Calculated properties

* manganese nickel antimonide MnNiSb6 [C2/m, no. 12]: DFT (PBEsol) mean distance from the Ni site to its 6 nearest neighbours 2.550 Å